| formula | symmetry | case | theory | result |
|---|---|---|---|---|
| ordered Mg<sub>0.5</sub>Hg<sub>0.5</sub>S | C2/c | - | DSH | calculated energy gap 3.2 eV |
| Sn<sub>2</sub>NbS<sub>5</sub>Se | P3m1 | -2.25% axial strain in the [11-20] direction | r2SCAN+rVV10 | average DOS within approximately ±0.2 eV of the Fermi level 0.251 states/eV per atom; elastic strain energy 4.918 meV per atom; axial stress under uniaxial loading (tensile positive) -3.147 GPa |